DFT results

silicon dangling bond bonded to three N with Sb substituted for the silicon atom, near the interface of Si3N4 on the polar faces of Al0.25Ga0.75N, 5.1 Å into the amorphous Si3N4 from interface 2, the N face, (000-1), of Al0.25Ga0.75N against Si3N4
functional: HSE06
remark: one site in one model; shallow levels aren't counted; its depth differs with its charge
equilibrium trap charge state with the Fermi level at Ev of Al0.25Ga0.75N: 2 e
charge state with the lowest formation energy for EF at the CBM of Al0.25Ga0.75N: -2 e